DFT results

With rev-vdW-DF2, we obtain for O on Se's site beside a vacancy of Se across the layer in free-standing monolayer 2H-WSe2 (remark: not checked against measurements) a binding energy of the complex for neutral defects (isolated defects minus complex) of 0.18 eV.
Calculations on a stack of monoclinic HfO2(010) between TiN(001) electrodes with 3.7 more O per nm² (interface ID: 1) with PBEsol (remark: one small model of the interface; the same calculation in HSE06 failed its lab check on electron barriers) yield a hole injection barrier from the electrode Fermi level into the oxide valence band of 2.50 eV.
Calculations on SiH2(NMe2)2 adsorbed on bare RuAl(110) (intact molecule, surface coverage 1.00 nm^-2) with vdW-DF2 (remark: the same calculation in r2SCAN+rVV10 missed its lab check; at best metastable, as a reacted form is lower in r2SCAN+rVV10) yield an E_ads (negative for stable adsorption) of -0.46 eV.
Calculations on an isolated pair of neutral Mn and Ag atoms (lowest electronic state found) with scalar-relativistic r2SCAN yield a highest occupied molecular orbital energy at a separation of 0.25 Å of -1.52 eV, a highest occupied molecular orbital energy at a separation of 0.3 Å of -4.60 eV, a highest occupied molecular orbital energy at a separation of 0.35 Å of -4.36 eV, a highest occupied molecular orbital energy at a separation of 0.4 Å of -4.89 eV, a highest occupied molecular orbital energy at a separation of 0.45 Å of -4.76 eV and a highest occupied molecular orbital energy at a separation of 0.5 Å of -4.32 eV.
With r2SCAN, we obtain for an O atom (bonded to 1 In, 2 Ga and 1 Zn at 1.91 to 2.31 Å) in amorphous multicomponent oxide with In, Ga and Zn cations in a mole ratio of 4:2:3 (defect-free quenched configuration #3) (remark: such values missed their lab check; a learned potential made the glass; the sign means little, as η is near 1) an electric quadrupole coupling constant C_Q of the O-17 nucleus of 2.10 MHz and a quadrupolar asymmetry of 0.91.
With r2SCAN+rVV10, we obtain for the reaction N-H* + Hf(NEt2)4 → N-Hf(NEt2)3* + HNEt2 (first ligand exchange) on β-Si3N4 (0001) surface with NH2 and NH densities of 6.0 and 6.0 nm⁻², respectively (1.50 nm² slab cell) a qB(reacting H, TS) of 0.47 e and a qB(reacting Hf, TS) of 2.45 e.
With PBE0-D3(BJ)/SMD//B3LYP-D4, we obtain for aqueous-phase Ge–Cl scission of Ge(OH)3-Cl by HF (1 M etchant, 3 more waters treated explicitly, associative channel) (remark: this method missed its lab check; the change with temperature is unreliable) a base-10 logarithm of the per-bond Eyring rate in s⁻¹ at 80 °C and an etchant concentration of 1 mol L⁻¹ of 6.2.
Calculations on one CH4 molecule in SiO2 in non-crystalline form (lowest-energy solute site in one amorphous cell, centred 3 Å from the nearest atom of the solute-free host, minimum solute–host separation r(H–O) = 2.44 Å) with PBE0-D3(BJ) on r2SCAN+rVV10 geometries (remark: not checked against measurements; a learned potential made the glass) yield a binding energy of the dissolved species in the host (free gas as zero, negative if bound) of -0.24 eV.
With LAK ΔSCF on r2SCAN geometries, we obtain for an O atom (bonded to 1 Ti at 1.98 Å and 2 Zr at 2.08 to 2.17 Å; 0.9 Å from the defect's centre; 2.0 Å into the monoclinic ZrO2(010) from the electrode's outer plane) at an O vacancy (2.0 Å into the monoclinic ZrO2(010) from the electrode's outer plane) in a stack of monoclinic ZrO2(010) between TiN(001) electrodes with 5.5 more O per nm² (remark: atoms' shifts narrowly missed their lab check; one small model of the interface; includes a wider rearrangement of the stack; atoms move off their sites; the defect has rebonded away from its first site) a ΔBE (O 1s, same atom, with defect minus without) of 0.48 eV.
Calculations on formation of cyclo[C(CCH)CHCHCHCHCH]* and H* from cyclo[C(CHCH)CHCHCHCHCH]* on the Mo(110) facet with harmonic transition-state theory on RPBE//rev-vdW-DF2 yield a log10 kf(200 °C) in s⁻¹ of 8.9, a log10 kf(300 °C) in s⁻¹ of 9.7, a log10 kf(400 °C) in s⁻¹ of 10.2 and a log10 kb (s⁻¹ per site, unit coverages) at 300 °C of 3.1.
Calculations on gaseous La(OH) (name: hydroxolanthanum) with binary-encounter-Bethe (BEB) theory on Hartree-Fock orbitals with an ωB97M-V threshold (remark: not checked against measurements; its ionization threshold is unsure; Hartree-Fock's electronic state may differ from DFT's) yield a ⟨σ_ion v⟩ for Maxwellian electrons at kT_e = 2 eV of 6.9e-15 m³/s, a ⟨σ_ion v⟩ for Maxwellian electrons at kT_e = 3 eV of 2.1e-14 m³/s, a ⟨σ_ion v⟩ for Maxwellian electrons at kT_e = 5 eV of 5.9e-14 m³/s and a ⟨σ_ion v⟩ for Maxwellian electrons at kT_e = 10 eV of 1.4e-13 m³/s.
With RPBE on rev-vdW-DF2 geometries, we obtain for Fe/1H-TaS2 free-standing monolayer with one S2 double vacancy, both S atoms of a column removed (one Fe atom) (remark: not checked against measurements; assumes that the spin changes freely) a through-sheet diffusion barrier from where the atom lands of 1.84 eV.
Calculations on an O atom (neighbours Zn at 1.90 Å (which has 4 O), Zn at 2.04 Å (5 O), In at 2.09 Å (5 O), Zn at 2.22 Å (5 O)) in a-In-Zn-O (cation ratio In:Zn = 1:3) (non-defective cell, melt-quench realization 2, spectrum broadened by 1 eV, photon energies calibrated using the experimental ZnO peak) with r2SCAN with half a core hole (remark: such values missed their lab check; a learned potential made the glass) yield a photon energy at which the O K-edge absorption cross section first reaches 0.25 Mb of 531.48 eV, a center of gravity of the O K-edge absorption from 528 to 548 eV of 538.69 eV, an O K-edge XAS peak position (1st of 2 peaks) of 533.5 eV and an energy of the 2nd of 2 peaks in the O K-edge XANES of 539.9 eV.
Calculations on the etch step *WBr2 + *Br → WBr3(g) (the W is an adatom, and takes Br from the terrace) on W(110) with 3.5×10¹⁴ cm⁻² Br adsorbed on the terrace (lateral cell area of 1.13 nm²) with r2SCAN+rVV10 yield an interatomic W-Br distance in the activated complex (bond made by the reaction) of 2.67 Å, a r‡(W-Br), shorter of two cleaved bonds of 3.97 Å, a W-Br interatomic distance at the saddle point, longer of two bonds the reaction breaks of 5.22 Å and a lower bound on ν‡, the imaginary frequency at the saddle point of 65 1/cm.
Calculations on B-doped layered hexagonal GaN (16.7% of cation sites, layers held flat) (film constrained in plane to the (0001) net of the wurtzite phase, equibiaxial strain 0%, alloy modeled by one Ga40B8N48 SQS) with r2SCAN+rVV10 yield a cell volume normalised by the number of cation sites of 21.80 Å3, an axial ratio c/a of 1.739 and a σin-plane, mean (+ tensile, − compressive) of -8.2 GPa.
With PBE0-D3(BJ)//ωB97X-D3(BJ), we obtain for the gas-phase ion-pair formation e⁻ + SiH(OEt)3 → Si(OEt)3⁺ + H⁻ + e⁻ (remark: not checked against measurements) a 0 K thermochemical limit for the reaction of 9.21 eV.
Calculations on a Zn atom (neighbours O at 1.89, 1.90 and 1.99 Å; nearest metal In at 3.30 Å; 2.07 Å from the defect) at an O vacancy (charge +2; the missing O was bonded to 1 Ga and 2 Zn; nearest metals Zn at 2.1 Å, Zn at 3.1 Å, Zn at 3.3 Å, Zn at 3.4 Å and In at 3.4 Å) in amorphous InGaZnO4 of low density (5.24 g/cm³) with r2SCAN (remark: such values missed their lab check; a learned potential made the glass; includes a lasting rearrangement of the glass) yield a ⁶⁷Zn C_Q of 47.2 MHz and a quadrupolar asymmetry of 0.59.
Calculations on HfCl4 adsorbed on a free monolayer of h-BN (coverage 0.74 per nm², intact) with r2SCAN+rVV10 (remark: not checked against measurements) yield an E_ads (negative for stable adsorption) of -0.41 eV.
With HSE06, we obtain for the F dopant at the O site of amorphous In-Ga-O with cation ratio In:Ga = 2:1 (remark: a learned potential made the glass; not checked against measurements; the sites that gave a value needn't be typical) a site-to-site spread (1σ) in the reaction energy of filling V_O from ½F2 (empty q = 0, filled q = +1, EF at the CBM) of 0.24 eV and a site-to-site spread (1σ) in the reaction energy of filling V_O from ½F2 (empty q = +2, filled q = +1, EF at the CBM) of 0.41 eV.
Calculations on gaseous Re(NH2) (name: amidorhenium) with PBE0-D3(BJ)//ωB97X-D3(BJ) (remark: not checked against measurements; a structure keeps a stray imaginary mode) yield an adiabatic electron affinity of 0.68 eV.
Calculations on the aqueous species RuF2(H2O)4⁺ (octahedral, S = 1/2) with B3LYP-D4/C-PCM with 12 explicit outer waters yield an average ruthenium–fluorine bond length of 1.993 Å, a mean bond length ⟨Ru–Ow⟩ of 2.071 Å, a H-bond count with outer waters (solute as donor) of 8 and a number of hydrogen bonds donated to the solute by outer-shell water molecules of 4.
Calculations on a free-standing TiO2(100) thin film (rutile, P42/mnm, 6 cation layers) (2×2 cell, with 3 × (O replaced by 2 F) on each face per 54 Å² cell) with r2SCAN+rVV10 (remark: the same calculation in HSE06 missed its lab check; the k-mesh can miss a band edge) yield an ionization energy from the bulk VBM averaged over both surfaces of 8.46 eV.
With r2SCAN, we obtain for a Zn atom (bonded to 3 O; to 4 O without the defect; 2.61 Å from the defect) at an O vacancy holding one H (charge -1; as H on metal; the missing O was bonded to 1 Ga and 3 Zn; nearest metals Ga at 1.8 Å, Zn at 1.9 Å, Zn at 2.2 Å, Zn at 2.6 Å and Zn at 3.3 Å) in amorphous multicomponent oxide with In, Ga and Zn cations in a mole ratio of 1:3:6 (remark: not checked against measurements; a learned potential made the glass; metals trap two of the electrons, and in HSE06 such forms are almost never as stable as charge +1; without the cell's charged background, about 0.2 eV higher per unit of positive charge; with the core hole its sign may differ) a Zn 1s binding energy shift without final-state effects, relative to the Zn average in the defect-free film of 0.84 eV and an initial-state Zn 1s core-level shift (CLS) from the same atom's binding energy in the pristine structure of 0.81 eV.
With r2SCAN+rVV10, we obtain for trimethyl(pyrrolidino)silane adsorbed on hydroxylated monoclinic HfO2(-111), with 2.3 terminal OH and 2.3 bridging OH per nm² (coverage 0.76 per nm², intact) a shortest adsorbate–surface N–Hf distance of 2.50 Å, a largest change in Si-N bond length on adsorption of 0.101 Å and a largest change in C-N bond length on adsorption of 0.059 Å.